First-principles data

1. tetragonal (P42/nmc) HfO2 with Ho on 6.25% of the cation sites and compensating vacancies on 1.56% of the O sites, stress-free, one quasi-random Hf30Ho2O63 cell: DFT (LDA) (remark: not checked against measurements) ε∞ (mean) 5.17
2. bare (0001) β-Si3N4, C atom (bonded to H, 2 C and Hf) of intact adsorbed HfCp(NMe2)3, surface coverage 0.67 nm⁻²: r2SCAN on r2SCAN+rVV10 geometries (remark: the surface is metastable, as it has a lower form; partly dissociated, with a bond stretched by over 18%; at best metastable, as a reacted form is lower; less sure, as electrons probably drifted into a level that the hole pulls down) Bader charge of C with the core hole (hole charge included) -1.31 e, Bader electron gain ΔN of the adsorbate in response to core ionization (overestimates the transferred charge) 0.24
3. monoclinic HfO2 in P21/c, Y on Hf's site next to a vacancy of O, on the O site with 3 Hf neighbours at a mean 2.08 Å, net spin 1 μB at charge 0 and 0 μB at charge -1: DFT (r2SCAN) (remark: the host also self-traps holes; such energies were too low in their lab check) vertical emission energy for radiative capture of a hole by the defect in charge state -1 2.90 eV
4. IrCl3 adsorbed on Si-terminated IrSi(011) (axes b < a < c) precovered with 8.3 I per nm², in-plane cell area 1.57 nm²: RPBE//rev-vdW-DF2 (remark: the same calculation in rev-vdW-DF2 missed its lab check on clean surfaces; the layer rearranges into a higher form than its reference, and a lower one may exist; it may split as it lands; a bond is so stretched that an adsorbate may be little more than its pieces; an adsorbed state may be short-lived; the clean surface was searched harder than the layer) adsorption energy relative to that on the clean surface (positive = destabilized) 3.24 eV
5. amorphous indium zinc oxide with an atomic In:Zn ratio of 1:5, O atom (bonded to 4 Zn; 3.66 Å from the defect) at an O vacancy (charge 0; the missing O was bonded to 1 In and 3 Zn; nearest metals Zn at 1.7 Å, Zn at 1.9 Å, Zn at 2.0 Å, In at 2.6 Å and Zn at 3.1 Å): HSE06 on r2SCAN geometries (remark: such values missed their lab check; a learned potential made the glass; it may ionize in a larger cell; the sign means little, as η is near 1) C_Q(¹⁷O) 2.82 MHz
6. amorphous In-Zn oxide (In:Zn = 1:2), In atom (bonded to 6 O; 3.41 Å from the defect) at interstitial H (charge +1; as a hydroxyl; nearest metals Zn at 2.2 Å, Zn at 2.5 Å, In at 2.6 Å, In at 2.6 Å and In at 2.8 Å): DFT (r2SCAN) (remark: such values missed their lab check, which had only other elements; a learned potential made the glass; the sign means little, as η is near 1) ¹¹⁵In NMR quadrupolar coupling parameter C_Q 133 MHz, η (EFG) 0.96
7. bond-breaking step that turns adsorbed CH3N(CH2)CH2CH2N(CH3)CH3 into adsorbed CH3N(CH3)CH2CH2N(CH2)CH2 plus hydrogen adatom on Co/Si-terminated CoSi2(110): rev-vdW-DF2 (remark: not checked against measurements) ΔEr (each adsorbed species calculated separately) 0.19 eV
8. reaction HCOOH* → HCO* + OH* on Ir(111) precovered with 1.9 (MeCp) per nm², in-plane cell area 1.61 nm²: harmonic transition-state theory on RPBE//rev-vdW-DF2 (remark: the reactant is unbound in this method, so this means little) log10 k_fwd (s⁻¹) at 200 °C 5.7, log10 k_fwd (s⁻¹) at 300 °C 6.8, log10 k_fwd (s⁻¹) at 400 °C 7.5
9. sphalerite (ZnS), Ge at the Zn position (Ge_Zn), defect charge of +2: DFT (r2SCAN) (remark: such values missed their lab check, which had only other elements) mean initial-state S 2p binding energy shift of 4 atoms at 2.3 Å from the defect centre, relative to the pristine crystal 1.74 eV, mean initial-state Zn 2p binding energy shift of 12 atoms at 3.9 Å from the defect centre, relative to the pristine crystal 0.89 eV
10. (100) surface of silicon, initially bare with p(2×2) buckled dimers, after addition of 13.5 fluorine atoms per square nanometer, one impact of a neutral 15 eV Ar atom, normal incidence, aimed at a point 0.1 Å from the middle of the widest gap between the top atoms, trajectory passing 1.44 Å from F 0.5 Å below the top and 0.89 Å from Si 3.5 Å below the top, slab at 0 K, at peak force on the projectile: r2SCAN molecular dynamics (remark: one trajectory, not a mean) force acting on the projectile 9.7 eV/Å, projectile distance to the closest silicon atom 2.07 Å, vertical distance of the projectile below the host's top atom (negative above it) 1.57 Å, kinetic energy of the projectile 2.56 eV
11. bond-breaking step that turns adsorbed AlHCl into adsorbed AlCl plus hydrogen adatom on Al/Ru-terminated RuAl(110): harmonic transition-state theory on r2SCAN+rVV10//rev-vdW-DF2 (remark: the same calculation in rev-vdW-DF2 missed its lab check on barriers; the slab's lower magnetic state isn't used) log10 k_fwd (s⁻¹) at 200 °C 12.3, log10 k_fwd (s⁻¹) at 300 °C 12.5, log10 k_fwd (s⁻¹) at 400 °C 12.6
12. amorphous Ga-Zn oxide (Ga:Zn = 1:5), Zn atom (bonded to 5 O; 3.73 Å from the defect) at an O vacancy (charge 0; the missing O was bonded to 2 Ga and 1 Zn; nearest metals Ga at 1.3 Å, Ga at 1.5 Å, Zn at 2.6 Å, Zn at 3.1 Å and Zn at 3.1 Å): DFT (r2SCAN) (remark: not checked against measurements; a learned potential made the glass; with the core hole its sign may differ) Zn 1s BE shift (initial state only) vs. mean Zn BE of the defect-free film -0.20 eV, ΔEB(Zn 1s, initial state) with respect to the same site in the defect-free cell -0.01 eV
13. clean GaAs(110) surface, reaction CCl4(g) → CCl3* + Cl* (dissociative adsorption; CCl3 goes to the As atom and Cl to the Ga atom) at two top atoms that face each other across a trough (bare Ga and bare As), A = 1.35 nm² per surface cell: r2SCAN+rVV10 (remark: its electronic state is in doubt) ZPE(TS) − ZPE(adsorbed state) -0.02 eV, zero-point vibrational contribution to the energy of the activated complex, relative to the separated reactants -0.01 eV
14. amorphous gallium zinc oxide with an atomic Ga:Zn ratio of 2:1, O atom (bonded to 2 Ga and 1 Zn; 2.87 Å from the defect) at an O vacancy with one H 2.8 Å away (charge -1; as H on metal; the missing O was bonded to 2 Ga and 1 Zn; the metals nearest to the vacant site are Ga at 1.5 Å, Ga at 1.5 Å, Zn at 2.6 Å, Ga at 3.5 Å and Zn at 3.5 Å): LAK on r2SCAN geometries (remark: such values missed their lab check; a learned potential made the glass; metals trap two of the electrons) C_Q(¹⁷O) 4.56 MHz
15. 4H-SiC(11-20) with an adlayer of H, reaction CH4(g) + H* → CH3* + H2(g) (exchange with a surface group; the two bonds swap partners) at a surface Si atom, in-plane supercell area of 1.07 nm²: transition-state theory on r2SCAN+rVV10 (remark: not checked against measurements) common logarithm of the reaction rate in s⁻¹ per open site under 1 Torr of reactant gas at 1100 °C -8.3, common logarithm of the reaction rate in s⁻¹ per open site under 1 Torr of reactant gas at 1350 °C -6.3, common logarithm of the reaction rate in s⁻¹ per open site under 1 Torr of reactant gas at 1600 °C -4.8
16. zinc-blende BN, interstitial Mg atom (Mg_i), defect conc. 1E20/cm³, charge 0: HSE06 (partly with r2SCAN force constants) + T-matrix and Boltzmann transport (remark: the same calculation in r2SCAN missed its lab check; from a small supercell, whose images affect the defect strongly) LTC at 300 K with the defect modelled as massless and altering only the interatomic force constants 291 W m-1 K-1
17. reaction CH* → C* + H* on Si-terminated tetragonal WSi2(112) precovered with 4.8 Cl per nm², in-plane cell area 1.24 nm²: RPBE//rev-vdW-DF2 (remark: not checked against measurements) ΔEr (each adsorbed species calculated separately) 1.26 eV
18. Ta in #229, Ni on Ta's site at the 1/2⟨111⟩ screw dislocation, 1/2⟨111⟩ dislocation, line along ⟨111⟩, one defect every 8.5 Å along the dislocation: RPBE on PBEsol geometries (remark: the same calculation in r2SCAN missed its lab check) defect–dislocation interaction energy, with attraction counted as positive 0.15 eV
19. an extra C atom in amorphous Ti35Si22N43, in one cell, at the most stable site, with nearby atoms Si 1.85, Si 1.85, Si 1.86, Si 1.88 Å away, without zero-point energy: DFT (r2SCAN) (remark: not checked against measurements; a most stable site has a host atom moved to another place, and a lower one may have been missed; a learned potential made the glass) E_sol per atom at the most stable site, diamond reference -0.15 eV
20. V adatom on Rh(111): transition-state theory on r2SCAN+rVV10 with PBEsol's prefactor (remark: this method missed its lab check on barriers; the slab's magnetism may be an artefact) hopping rate per path in the easiest direction at 25 °C 2.6e+06 s⁻¹, hopping rate per path in the easiest direction at 100 °C 4.5e+07 s⁻¹, hopping rate per path in the easiest direction at 250 °C 1.2e+09 s⁻¹, hopping rate per path in the easiest direction at 400 °C 7e+09 s⁻¹
21. amorphous indium gallium oxide with an atomic In:Ga ratio of 1:2, O atom (bonded to 1 In and 2 Ga; 3.17 Å from the defect) at interstitial H (charge -1; as a hydroxyl; nearest metals Ga at 2.5 Å, Ga at 2.6 Å, In at 2.9 Å, In at 3.1 Å and Ga at 3.3 Å): LAK on r2SCAN geometries (remark: such values missed their lab check; a learned potential made the glass; it may ionize in a larger cell; metals trap two of the electrons, and in HSE06 such forms are almost never as stable as charge +1) C_Q(¹⁷O) 5.32 MHz
22. amorphous SiO2 with 4.1 OH per nm², reaction O-H* + O-Al(NMe2)2* → (O)2Al(NMe2)* + HNMe2 (later ligand exchange; following O-H* + Al(NMe2)3 → O-Al(NMe2)2* + HNMe2; the grafted Al is bonded to one O and one OH of the surface), 1.45 nm² cell: r2SCAN+rVV10 (remark: may be largely strain; one patch of a glass that a learned potential made) newly formed Al–O bond distance in the final state 1.77 Å
23. rutile GeO2, interstitial Ar atom (Ar_i): DD-RSH-CAM (remark: the carriers may be the host's own; a lower state may be missing; this method missed its lab check) lowest stable defect charge state 0.00 e
24. CH2CHCHN(CH2)CH2* → CH2NCH2* + CH2CHCH* on O-precovered, Si-terminated NiSi2(111) (7.8 O/nm²), in-plane cell area 1.15 nm²: RPBE//rev-vdW-DF2 (remark: the layer has a lower arrangement that the search missed; the surface itself rearranges; counts from the reactant's rearranged layer; the search may have missed a lower arrangement of the layer; may include a further rebuilding of the surface) transition-state destabilization relative to the clean surface, both energies referenced to the gas (positive = less stable) 1.00 eV